Computed values

monoclinic Ag2O6PV (C2/m, No. 12), 2 GPa / r²SCAN / longest distance from P to its first shell of neighbours: 1.543 Å / change in volume: -2.608 %
orthorhombic Al2B4N3P3 (C222, No. 21), +3% strain applied along the [100] axis / r²SCAN / longest distance from P to its first shell of neighbours: 2.279 Å / mean transverse strain: -0.819 %
Ga4AlP4Sb (Imm2) / HSE06 / longest distance from P to its first shell of neighbours: 2.399 Å
Ga2Al2N3P (Cmm2) / r²SCAN / longest distance from P to its first shell of neighbours: 2.223 Å
monoclinic Ga3InP2Sb2 (Pm, No. 6), -4.5% strain applied along the [100] axis / r²SCAN / longest distance from P to its first shell of neighbours: 2.512 Å / mean transverse strain: 0.813 %
orthorhombic Al2AsIn2PSb2 (Fmm2, No. 42), -1% strain applied along the [100] axis / HSE06 / longest distance from P to its first shell of neighbours: 2.584 Å / mean transverse strain: 0.253 %
orthorhombic AsB4PSb2 (Pmm2, No. 25), 2 GPa / HSE06 / longest distance from P to its first shell of neighbours: 2.039 Å / change in volume: -1.481 %
orthorhombic Be2N3P (Cmc21, No. 36), 10 GPa / r²SCAN / longest distance from P to its first shell of neighbours: 1.685 Å / change in volume: -3.924 %
triclinic AlGaNP (P1, No. 1), +1.5% strain applied along the [100] axis / r²SCAN / longest distance from P to its first shell of neighbours: 2.358 Å / mean transverse strain: -0.348 %
BaP3 (C2/m), +3% biaxial strain in the (100) plane / r²SCAN / longest distance from P to its first shell of neighbours: 2.240 Å / strain normal to the (100) plane: -2.447 %
triclinic PSe4Y (P-1, No. 2), 0.5 GPa / HSE06+D3 / longest distance from P to its first shell of neighbours: 2.217 Å / change in volume: -3.248 %
monoclinic MoP2 (C2/m, No. 12), (001) in-plane biaxial strain of -3% / r²SCAN / longest distance from P to its first shell of neighbours: 2.705 Å / strain normal to the (001) plane: 1.884 %
2-MnP4 (P-1, No. 2), (010) in-plane biaxial strain of +2% / HSE06 / longest distance from P to its first shell of neighbours: 2.359 Å / strain normal to the (010) plane: -0.530 %
orthorhombic AlAs2In3P2 (Amm2, No. 38), +0.5% strain applied along the [001] axis / HSE06 / longest distance from P to its first shell of neighbours: 2.593 Å / mean transverse strain: -0.170 %
orthorhombic P2W (Cmc21, No. 36), (001) in-plane biaxial strain of -2% / r²SCAN / longest distance from P to its first shell of neighbours: 2.150 Å / strain normal to the (001) plane: 1.377 %
monoclinic O8P2SrTa (C2/m, No. 12), (001) in-plane biaxial strain of +2% / PBEsol / longest distance from P to its first shell of neighbours: 1.570 Å / strain normal to the (001) plane: -2.234 %
monoclinic GeKMg3P4Rb (P2, No. 3), -2.4% strain applied along the [001] axis / HSE06 / longest distance from P to its first shell of neighbours: 2.674 Å / mean transverse strain: 0.610 %
orthorhombic PW, (010) in-plane biaxial strain of -2% / r²SCAN / longest distance from P to its first shell of neighbours: 2.771 Å / strain normal to the (010) plane: 1.927 %
RuPSe (P21/c), +1.5% biaxial strain in the (001) plane / r²SCAN / longest distance from P to its first shell of neighbours: 2.427 Å / strain normal to the (001) plane: -0.608 %
monoclinic Al3GaN2P2 (Pm, No. 6), +3% strain applied along the [001] axis / r²SCAN / longest distance from P to its first shell of neighbours: 2.409 Å / mean transverse strain: -0.733 %
orthorhombic AlInPSb (Pmm2, No. 25), (001) in-plane biaxial strain of -1% / r²SCAN / longest distance from P to its first shell of neighbours: 2.584 Å / strain normal to the (001) plane: 1.013 %
orthorhombic Al5As5InP (Pmm2, No. 25) / r²SCAN / longest distance from P to its first shell of neighbours: 2.543 Å
orthorhombic BGa2P3 (Cmc21, No. 36), -0.75% strain applied along the [010] axis / r²SCAN / longest distance from P to its first shell of neighbours: 2.053 Å / mean transverse strain: 0.130 %
triclinic C4F12P2 (P-1, No. 2), 0.5 GPa / r2SCAN+D3(BJ) / longest distance from P to its first shell of neighbours: 1.912 Å / change in volume: -4.432 %
orthorhombic HgP2 (Pna21, No. 33), -0.75% strain applied along the [001] axis / r²SCAN / longest distance from P to its first shell of neighbours: 2.562 Å / mean transverse strain: 0.231 %
white P (P-1), at 0.5 GPa / r2SCAN+D3(BJ) / longest distance from P to its first shell of neighbours: 2.195 Å / change in volume: -4.281 %
Ga3AlP2Sb2 (Cmm2), +3% uniaxial strain along [001] / HSE06 / longest distance from P to its first shell of neighbours: 2.442 Å / mean transverse strain: -0.862 %
orthorhombic AlB3P2Sb2 (Cmm2, No. 35) / r²SCAN / longest distance from P to its first shell of neighbours: 2.289 Å
InGaAl3P5 (Imm2), -0.5% biaxial strain in the (001) plane / r²SCAN / longest distance from P to its first shell of neighbours: 2.519 Å / strain normal to the (001) plane: 0.489 %
cristobalite-type NOP (I212121, No. 24) / r²SCAN / longest distance from P to its first shell of neighbours: 1.596 Å
orthorhombic Al2BGaP4 (Pmm2, No. 25), 1.5 GPa / r²SCAN / longest distance from P to its first shell of neighbours: 2.339 Å / change in volume: -1.449 %
orthorhombic Al3As2InP2 (Amm2, No. 38) / r²SCAN / longest distance from P to its first shell of neighbours: 2.537 Å